DFT results

compound; symmetry; case; functional; result
NiAlCrO4; Imma; -; r²SCAN+U; bulk modulus 197 GPa
cadmium germanium nitride; #122; -; hybrid DFT (HSE06); "complexity factor of the holes in HSE06 1.7; hole mass in HSE06, in the lightest direction 0.93 mₑ; hole mass in HSE06, in the heaviest direction 1.22 mₑ; least vertical distance from the holes' band to the next, near its edge, in HSE06 0.20 eV; assured complexity factor of the holes in HSE06 1.0; assured density-of-states mass of the holes in HSE06 0.81 mₑ"
BeB6C; C2/m; (021) surface; DFT (r2SCAN); surface energy 3.08 J/m²
Tl31In(P2O7)8; P3; -; DFT (r2SCAN); energy of formation -1.79 eV per atom
Mn9Pd10Ge8; R3m; (01-12) surface; DFT (r2SCAN); surface energy 1.24 J/m²
ordered Sr0.5Ca0.5S; #123; -; r²SCAN+rVV10; volume 25.1 Å³ per atom
BiIF2; #156; -; DFT (r2SCAN); energy of formation -1.79 eV per atom
BaLa2MgSe5; Pnma; -; r²SCAN+rVV10; "density 5.29 g/cm³; cohesive energy 5.03 eV/atom"
Ru2LaSi2; #139; -; DFT (r2SCAN); "root-mean-square Fermi velocity 5.73 10⁵ m/s; plasma frequency along a 3.37 eV; plasma frequency along b 3.37 eV; plasma frequency along c 5.49 eV"
SnZnLi2Te4; #82; -; an optimally tuned hybrid (PBE-based); "tuned share of exact exchange at short range 35.4 %; spread of the Wannier function that it's tuned on 2.90 Å²"
Al5CuTe4S4; #1; -; r²SCAN+rVV10; net moment 0.00 μB per atom
NbHf2Si2; #127; (111) slab; DFT (r2SCAN); work function 4.21 eV